Task: estimate the rev-vdW-DF2 result for GeP (germanium phosphide) (Cmc2₁, No. 36).
Answer: hole mass (harmonic mean over directions) 0.419 m_e

Task: estimate the DFT-r2SCAN result for LaScO₃ (lanthanum scandate) (P2/c, No. 13) (remark: doubtful).
Answer: hole mass (harmonic mean over directions) 2.292 m_e

Task: estimate the DFT (LDA) result for C4Se6 (P21/c).
Answer: hole mass (harmonic mean over directions) 1.388 m_e

Q: What does DFT-r2SCAN give for AgHF₂ (silver hydrogen fluoride) (P6₃/mmc, No. 194) (+2.4% biaxial strain in the (0001) plane, other dimensions held) (remark: doubtful)?
A: The hole mass (harmonic mean over directions) is 5.758 m_e.

Task: estimate the DFT-r2SCAN result for ordered LiSrAs₀.₇₅P₀.₂₅ (Pm, No. 6) (at 1 GPa) (remark: doubtful: the cell isn't fully relaxed).
Answer: hole mass (harmonic mean over directions) 0.356 m_e

Q: What does SCAN give for Na₂TlInI₄ (Imma, No. 74)?
A: The hole mass (harmonic mean over directions) is 1.381 m_e.

Q: What does rev-vdW-DF2 give for Bi3S3O2 (I4/mmm) (at 1 GPa) (remark: doubtful: the gap is so narrow that the bands may be inverted)?
A: The hole mass (harmonic mean over directions) is 0.842 m_e.

Task: estimate the r2SCAN+D3(BJ) result for C₈H₆O₄S₂W (P1̄, No. 2) (at 2 GPa) (remark: doubtful: the cell isn't fully relaxed).
Answer: hole mass (harmonic mean over directions) 3.421 m_e

Q: What does DFT-PBEsol give for InSeO₃F (P1̄, No. 2)?
A: The hole mass (harmonic mean over directions) is 1.817 m_e.

Task: estimate the DFT-PBEsol result for SnO2 (P6222) (remark: doubtful).
Answer: hole mass (harmonic mean over directions) 6.705 m_e

Q: What does DFT-r2SCAN give for Sr₂NiPtO₆ (P3̄m1, No. 164)?
A: The hole mass (harmonic mean over directions) is 2.634 m_e.

Task: estimate the DFT-r2SCAN result for Mg₂CrTaN₄ (P2/m, No. 10).
Answer: hole mass (harmonic mean over directions) 1.076 m_e and largest spin moment on one atom 2.725 μB

Task: estimate the rMS-RPBEl result for C₄H₆O₂ (P2₁/c, No. 14).
Answer: hole mass (harmonic mean over directions) 5.734 m_e

Q: What does DFT (LDA) give for Ba₂TlPCl₂ (P6̄m2, No. 187) (remark: doubtful)?
A: The hole mass (harmonic mean over directions) is 1.092 m_e.

Q: What does LDA (VWN) give for PbMgPF (P4/nmm, No. 129)?
A: The hole mass (harmonic mean over directions) is 0.944 m_e.

Q: What does DFT-PBEsol give for ordered Mg₀.₅Cd₀.₅S₀.₅Se₀.₅ (R3m, No. 160) (on the lattice of MgZnSSe)?
A: The hole mass (harmonic mean over directions) is 0.409 m_e.